formula	symmetry	functional	result
Sc3TaRu4	I4/mmm	DFT (r2SCAN)	G 87.5 GPa; E-modulus 226 GPa; Poisson's coefficient ν 0.29; density 9.31 g/cc; bulk modulus of elasticity 183 GPa; universal elastic anisotropy index 0.36
NaCu(SO4)F	C2/c	r²SCAN+U	2p-projected electron count per F site in the occupied bands 5.7; normalized first moment of the occupied F 2p projected density of states about the VBM -3.70 eV
C$_5$H$_3$N$_3$OS	C2/c	r²SCAN+rVV10 shifted to the HSE06 gap	index of refraction at 589 nm approximately perpendicular to the bc-plane 1.55; b-axis refractive index at 589 nm 2.05; principal index of refraction at λ = 589 nm with vibration direction 3° from c 2.35
Ca2MgPd2	Immm	DFT (r2SCAN)	4d-projected electron count per Pd site in the occupied bands 9.7; E$_F$-referenced center of mass of the occupied Pd 4d partial DOS -3.04 eV
CaLa$_2$HfAs$_4$	P2/m	hybrid DFT (HSE06)	calculated band gap with SOC 0.00 eV
AlPu$_3$S$_6$	Cmc2$_1$	DFT (r2SCAN)	cell volume per atom 24.2 Å³/atom
Ba$_2$Au$_4$InAl$_3$	P$\bar{4}$m2	DFT (r2SCAN)	mean net atomic charge of Ba from Bader analysis 1.29 e; mean net atomic charge of Au from Bader analysis -1.74 e; mean net atomic charge of In from Bader analysis 0.34 e; mean net atomic charge of Al from Bader analysis 1.34 e
ScTiS$_3$	C2/m	DFT (r2SCAN)	plasma frequency 1.21 eV; Fermi velocity v$_F$ (rms) 1.96 ×10⁵ m/s; ρ$_0$ × λ 70.0 ×10⁻¹⁶ Ω m²; ħω_p,min 0.71 eV; maximum plasma frequency 1.40 eV; ρλ product along the best axis 52.5 ×10⁻¹⁶ Ω m²